## (101)-oriented α-cristobalite SiO$_2$ with 4.9 single surface silanol groups per square nanometer, etch step (*O)2GeF2 + HCl(g) → (*O)GeClF2 + *OH (HCl breaking the Ge-O back bond; once the site has reacted with 1 HF; Ge in place of the reacting Si atom), cell area 1.63 nm²
transition-state theory on rev-vdW-DF2//r2SCAN+rVV10 results
remark: r2SCAN+rVV10 missed its lab check on barriers
log10 of the rate of crossing the barrier in s⁻¹ (from the gas at 1 Torr, per free site, 25 °C): -6.8
log10 of the rate of crossing the barrier in s⁻¹ (from the gas at 1 Torr, per free site, 250 °C): -2.9
log10 of the rate of crossing the barrier in s⁻¹ (from the gas at 1 Torr, per free site, 600 °C): -0.7
log10 of the rate constant of crossing the barrier in s⁻¹ (from the adsorbed state, 25 °C): -2.8
log10 of the rate constant of crossing the barrier in s⁻¹ (from the adsorbed state, 250 °C): 3.6
log10 of the rate constant of crossing the barrier in s⁻¹ (from the adsorbed state, 600 °C): 7.0

## Si(111) with every top Si atom bearing a single F, etch step (*Si)3Si• + SF6(g) → (*Si)3SiF + SF5(g) (the dangling bond taking F from SF6), 1.15 nm² supercell
transition-state theory on HSE06-D3(BJ)//r2SCAN+rVV10 with a CCSD(T) cluster correction results
remark: this method missed its lab check on barriers; semilocal DFT tends to lower or remove radicals' barriers
log10 of the rate of crossing the barrier in s⁻¹ (from the gas at 1 Torr, per free site, 25 °C): -10.4
log10 of the rate of crossing the barrier in s⁻¹ (from the gas at 1 Torr, per free site, 250 °C): -4.4
log10 of the rate of crossing the barrier in s⁻¹ (from the gas at 1 Torr, per free site, 600 °C): -0.9
log10 of the rate constant of crossing the barrier in s⁻¹ (from the adsorbed state, 25 °C): -2.3
log10 of the rate constant of crossing the barrier in s⁻¹ (from the adsorbed state, 250 °C): 4.4